Calculated properties

DFT-HSE06 predicts that Ce2Te7O17Cl2 (P2/c) has a calculated smallest direct band-gap energy Eg,dir of 2.76 eV, a calculated energy gap including spin-orbit interaction of 2.62 eV and a calculated minimum direct band gap with spin-orbit coupling of 2.62 eV. DFT-r2SCAN predicts that SrCuInS3 (P2_1/m) has a me* along b of 0.27 m_0, an effective mass mn* for electrons 10° away from the a axis of 0.28 m_0 and a me* (10° from c*) of 0.42 m_0. DFT-r2SCAN gives CaAuF5 (P-1) an effective hole mass 13° away from the [01−1] direction of 3.5 m_0, an effective hole mass 8° away from the [1−1−1] direction of 9.8 m_0 and a valence-band hole effective mass at an angle of 24° to the reciprocal axis a* of 19 m_0. DFT-r2SCAN gives Y3Mg3CuGe2 (P-62m) a ρλ product along the least favorable axis of 141 ×10⁻¹⁶ Ω m².